First-principles data

## rock-salt ZrC (Fm-3m), at 3 GPa
PET-OMAD-S (machine-learned potential) results
linear CTE α_avg (300 K): 4.499 ppm/K
mode-averaged Grüneisen parameter at room temperature: 1.240
measured: ZrC (Fm-3m) at ambient pressure: linear thermal expansion coefficient 6.74 10⁻⁶/K (ceramic, hot-pressed, 97.8% dense)

## cubic LiIrAl2 (Fm-3m, #225)
DFT (LDA) results
average DOS within approximately ±0.2 eV of the Fermi level: 0.382 states/eV per atom
Fermi velocity averaged over the Fermi surface: 7.872 10⁵ m/s

## half-Heusler YNiBi
PET-OMat-S (machine-learned potential) results
orientation-averaged phonon thermal conductivity at room temperature: 6.820 W/mK
orientation-averaged phonon thermal conductivity at room temperature for isotopically pure material: 6.882 W/mK

## γ-vanadium dihydride, -0.5% (001) biaxial strain
DFT-PBEsol results
ab-plane ρ × λ: 7.134 10⁻¹⁶ Ω m²
ρλ along the c-axis: 6.834 10⁻¹⁶ Ω m²
energy difference ΔE with respect to the unstrained lattice: 0.311 meV/atom
mean in-plane stress σ_∥ (positive = tensile): -1.706 GPa

## cubic Rb3KH4 (Pm-3m, #221)
DFT-PBEsol results
incompressibility: 13 GPa

## Cd2SSe (P-4m2)
SCAN results
atomic volume: 27 A^3/atom

## face-centered cubic hafnium metal
LAK results
computed VBM–CBM gap: 0.0 eV
measured: Hf (phase not stated): band gap 0 eV (a metal, no gap)

## cubic diamond (carbon), -1% (001) biaxial strain
HSE06@PBE results
computed minimum direct energy gap: 6.877 eV
measured: unstrained C (diamond, Fd-3m): smallest direct gap 7.3 eV (298 K)